hexagonal GaN, complex formed by a F interstitial and Mn incorporated on the Ga sublattice, charge +1, spin 1, about Cs symmetry, nucleus: Ga with 4 N at 1.93 to 1.98 Å, 3.23 Å from the atom with the most spin, mean of 2 alike by DD-PBE0 on HSE06 geometries (remark: may be spin-contaminated) → ⁶⁹Ga quadrupolar coupling constant C_Q 20.3 MHz, integrated spin magnetization in the atom's Voronoi volume 0.004 electrons